First-principles data

According to transition-state theory on r2SCAN+rVV10, the reaction [C5H6O2]H* + Ru(dmpd)2 → [C5H6O2]Ru(dmpd)* + Hdmpd (Ru(dmpd)2 = bis(2,4-dimethylpentadienyl)ruthenium) at a full inhibitor layer of acetylacetone (enol) (bound by Hacac → C5H7O2* + ½ H2; 2.5 per nm²) on clean ruthenium (0001) surface (1.57 nm² slab cell, gas phase at 10 Pa) (remark: not checked against measurements; with estimated vibrations) has a base-10 logarithm of the Arrhenius A factor for reaction from the adsorbed precursor state in s⁻¹ at 250 °C of 12.3 and a log10[k(250 °C)/s⁻¹] for the adsorbed precursor state reacting of -6.2.
According to transition-state theory on r2SCAN+rVV10, the reaction [C2H5O]* + Mo(NtBu)2(NMe2)2 → NMe2* + [C2H5O]Mo(NtBu)2(NMe2) (Mo(NtBu)2(NMe2)2 = bis(tert-butylimido)bis(dimethylamido)molybdenum) at a full inhibitor layer of ethanol (bound by EtOH → C2H5O* + ½ H2; 6.7 per nm²) on bare (100) face of TiN (1.78 nm² slab cell, gas phase at 10 Pa) (remark: not checked against measurements; from a constrained structure, not a true saddle; with estimated vibrations) has a base-10 logarithm of the Arrhenius A factor for reaction from the adsorbed precursor state in s⁻¹ at 250 °C of 8.6 and a log10[k(250 °C)/s⁻¹] for the adsorbed precursor state reacting of -35.4.
According to transition-state theory on r2SCAN+rVV10, the reaction O-[C4H12NSi]* + MoCl5 → O-MoCl4* + [C4H12NSi]Cl* at a full inhibitor layer of bis(dimethylamino)dimethylsilane (bound by SiMe2(NMe2)2 + H* → SiC4H12N* + C2H7N; 2.0 per nm²) on a-TiO2 with an OH site density of 4.1 sites/nm² (1.46 nm² slab cell, gas phase at 10 Pa) (remark: not checked against measurements; one patch of a glass that a learned potential made; the adsorbed precursor is ionized, so this holds only at about one per cell; with estimated vibrations) has a base-10 logarithm of the Arrhenius A factor for reaction from the adsorbed precursor state in s⁻¹ at 400 °C of 12.6 and a log10[k(400 °C)/s⁻¹] for the adsorbed precursor state reacting of 5.9.
At the transition-state theory on r2SCAN+rVV10 level, the reaction Ru(dmpd)* + H2 → RuH(dmpd)* + H* (with that H on an atom that held the fragment) on amorphous SiO2 with 4.1 OH per nm², carrying the product of O-H* + Ru(dmpd)2 → O-Ru(dmpd)* + Hdmpd (1.45 nm² slab cell, gas phase at 10 Pa) (remark: not checked against measurements; one patch of a glass that a learned potential made; the precursor's own reaction is doubtful; the slab has a lower form) shows a base-10 logarithm of the Arrhenius A factor for reaction from the adsorbed precursor state in s⁻¹ at 250 °C of 12.9 and a log10[k(250 °C)/s⁻¹] for the adsorbed precursor state reacting of 6.4.
According to transition-state theory on r2SCAN+rVV10, the reaction O-H* + AlMe2(OiPr) → O-AlMe2* + iPrOH (AlMe2(OiPr) = isopropoxodimethylaluminium) at a full inhibitor layer of bis(dimethylamino)dimethylsilane (bound by SiMe2(NMe2)2 + H* → SiC4H12N* + C2H7N; 1.8 per nm²) on a-Al2O3 with an OH site density of 7.2 sites/nm² (1.11 nm² slab cell, gas phase at 10 Pa) (remark: not checked against measurements; one patch of a glass that a learned potential made; the slab has a lower form; with estimated vibrations) has a base-10 logarithm of the Arrhenius A factor for reaction from the adsorbed precursor state in s⁻¹ at 250 °C of 14.8 and a log10[k(250 °C)/s⁻¹] for the adsorbed precursor state reacting of 0.2.
At the transition-state theory on r2SCAN+rVV10 level, the reaction [C5HF6O2]* + Hf(NMe2)4 → NMe2* + [C5HF6O2]Hf(NMe2)3* (Hf(NMe2)4 = tetrakis(dimethylamido)hafnium) at a full inhibitor layer of hexafluoroacetylacetone (enol) (bound by Hhfac + OH* → C5HO2F6* + H2O; 2.5 per nm²) on amorphous HfO2 with 6.7 OH per nm² (1.19 nm² cell, gas at 10 Pa) (remark: not checked against measurements; from a constrained structure, not a true saddle; one patch of a glass that a learned potential made; with estimated vibrations) shows a base-10 logarithm of the Arrhenius A factor for reaction from the adsorbed precursor state in s⁻¹ at 250 °C of 8.7 and a log10[k(250 °C)/s⁻¹] for the adsorbed precursor state reacting of -22.8.
According to transition-state theory on r2SCAN+rVV10, the reaction BuPO3H2 → O2P(OH)Bu* + H* (by O-H scission; BuPO3H2 = butylphosphonic acid) on disordered RuO2 layer on Ru(0001), with 3.8 OH per nm² (a model of ruthenium's native oxide) (1.57 nm² cell, gas at 10 Pa) (remark: this method missed its lab check on sticking probabilities; a lower path may exist; a lower, reacted state exists; a structure isn't fully relaxed; one patch of a glass that a learned potential made) has a base-10 logarithm of the Arrhenius A factor for reaction from the adsorbed precursor state in s⁻¹ at 250 °C of 12.6 and a log10[k(250 °C)/s⁻¹] for the adsorbed precursor state reacting of 10.4.
According to transition-state theory on r2SCAN+rVV10, the reaction OH* + aniline → NHPh* + H2O on amorphous Si2N2O substrate exposing 1.7 NH2, 3.4 OH and 3.4 NH sites per square nanometer (1.18 nm² slab cell, gas phase at 10 Pa) (remark: this method missed its lab check on sticking probabilities; its edge-sharing tetrahedra may be unusually reactive; one patch of a glass that a learned potential made; the slab has a lower form; with estimated vibrations) has a base-10 logarithm of the Arrhenius A factor for reaction from the adsorbed precursor state in s⁻¹ at 250 °C of 12.1 and a log10[k(250 °C)/s⁻¹] for the adsorbed precursor state reacting of -4.1.
At the transition-state theory on r2SCAN+rVV10 level, the reaction [C5H7O2]* + RuCp2 → C5H5* + [C5H7O2]Ru(C5H5) (RuCp2 = bis(cyclopentadienyl)ruthenium) at a full inhibitor layer of acetylacetone (enol) (bound by Hacac + NH2* → C5H7O2* + NH3; 3.4 per nm²) on amorphous Si3N4 with 4.3 NH2 and 4.3 NH per nm² (1.16 nm² cell, gas at 10 Pa) (remark: not checked against measurements; from a constrained structure, not a true saddle; its edge-sharing tetrahedra may be unusually reactive; one patch of a glass that a learned potential made; the slab has a lower form; with estimated vibrations) shows a base-10 logarithm of the Arrhenius A factor for reaction from the adsorbed precursor state in s⁻¹ at 250 °C of 11.8 and a log10[k(250 °C)/s⁻¹] for the adsorbed precursor state reacting of -55.5.
At the transition-state theory on r2SCAN+rVV10 level, the reaction MoO2Cl2 → MoO2Cl* + Cl* at a full inhibitor layer of ethanol (bound by EtOH → C2H5O* + ½ H2; 4.7 per nm²) on clean copper (111) surface (1.48 nm² slab cell, gas phase at 10 Pa) (remark: not checked against measurements; with estimated vibrations) shows a base-10 logarithm of the Arrhenius A factor for reaction from the adsorbed precursor state in s⁻¹ at 400 °C of 13.2 and a log10[k(400 °C)/s⁻¹] for the adsorbed precursor state reacting of 11.7.
At the transition-state theory on r2SCAN+rVV10 level, the reaction Mo(NtBu)2(NMe2)2 → Mo(NtBu)(NMe2)2* + NtBu* (Mo(NtBu)2(NMe2)2 = bis(tert-butylimido)bis(dimethylamido)molybdenum) at a full inhibitor layer of aniline (bound by aniline → C6H6N* + ½ H2; 2.0 per nm²) on clean tungsten (110) surface (1.48 nm² slab cell, gas phase at 10 Pa) (remark: not checked against measurements; an unconfirmed saddle; with estimated vibrations) shows a base-10 logarithm of the Arrhenius A factor for reaction from the adsorbed precursor state in s⁻¹ at 250 °C of 9.2 and a log10[k(250 °C)/s⁻¹] for the adsorbed precursor state reacting of -13.2.
At the transition-state theory on r2SCAN+rVV10 level, the reaction [C2H5O]* + Mo(cht)(CO)3 → [C2H5O]Mo(cht)(CO)2* + CO (Mo(cht)(CO)3 = tricarbonyl(cycloheptatriene)molybdenum) at a full inhibitor layer of ethanol (bound by EtOH → C2H5O* + ½ H2; 5.9 per nm²) on clean molybdenum (110) surface (1.54 nm² slab cell, gas phase at 10 Pa) (remark: not checked against measurements; from a constrained structure, not a true saddle; the constraint may raise the top; with estimated vibrations) shows a base-10 logarithm of the Arrhenius A factor for reaction from the adsorbed precursor state in s⁻¹ at 250 °C of 9.7 and a log10[k(250 °C)/s⁻¹] for the adsorbed precursor state reacting of -9.5.
According to transition-state theory on r2SCAN+rVV10, the reaction N-H* + Ru(cymene)(chd) → N-Ru(chd)(cymene·H)* (Ru(cymene)(chd) = (1,3-cyclohexadiene)(p-cymene)ruthenium) on AlN(0001) fully covered by NH2 and NH3 in a 3:1 ratio, one per top Al site (1.00 nm² slab cell, gas phase at 10 Pa) (remark: this method missed its lab check on sticking probabilities; a lower path may exist; crowded by its periodic images; the polar slab has an unscreened field; with estimated vibrations) has a base-10 logarithm of the Arrhenius A factor for reaction from the adsorbed precursor state in s⁻¹ at 250 °C of 11.9 and a log10[k(250 °C)/s⁻¹] for the adsorbed precursor state reacting of -12.6.
At the transition-state theory on r2SCAN+rVV10 level, the reaction Ru(EtCp)2 → Ru(EtCp)* + EtCp* (Ru(EtCp)2 = bis(ethylcyclopentadienyl)ruthenium) on amorphous WO3 surface bearing 4.1 OH groups per square nanometer, a model of the native oxide on W metal (1.46 nm² slab cell, gas phase at 10 Pa) (remark: this method missed its lab check on sticking probabilities; a higher saddle may lie on the way; one patch of a glass that a learned potential made; the saddle covers only part of the step; with estimated vibrations) shows a base-10 logarithm of the Arrhenius A factor for reaction from the adsorbed precursor state in s⁻¹ at 250 °C of 12.8 and a log10[k(250 °C)/s⁻¹] for the adsorbed precursor state reacting of -13.3.
According to transition-state theory on r2SCAN+rVV10, the reaction O-H* + HfCp2Cl2 → O-Hf(C5H5)Cl2* + CpH (HfCp2Cl2 = dichlorobis(cyclopentadienyl)hafnium) on a-Ta2O5 with an OH site density of 4.7 sites/nm² (1.27 nm² slab cell, gas phase at 10 Pa) (remark: this method missed its lab check on sticking probabilities; one patch of a glass that a learned potential made; the slab has a lower form; with estimated vibrations) has a base-10 logarithm of the Arrhenius A factor for reaction from the adsorbed precursor state in s⁻¹ at 250 °C of 11.8 and a log10[k(250 °C)/s⁻¹] for the adsorbed precursor state reacting of 1.9.
According to transition-state theory on r2SCAN+rVV10, the reaction [C6H15O3Si]* + Ru(tmm)(CO)3 → [C6H15O3Si]Ru(tmm)(CO)2* + CO (Ru(tmm)(CO)3 = tricarbonyl(trimethylenemethane)ruthenium) at a full inhibitor layer of trimethoxy(propyl)silane (bound by Si(nPr)(OMe)3 → SiC6H15O3* + ½ H2; 1.8 per nm²) on clean platinum (111) surface (1.67 nm² slab cell, gas phase at 10 Pa) (remark: not checked against measurements; an unconfirmed saddle; with estimated vibrations) has a base-10 logarithm of the Arrhenius A factor for reaction from the adsorbed precursor state in s⁻¹ at 250 °C of 11.8 and a log10[k(250 °C)/s⁻¹] for the adsorbed precursor state reacting of -5.6.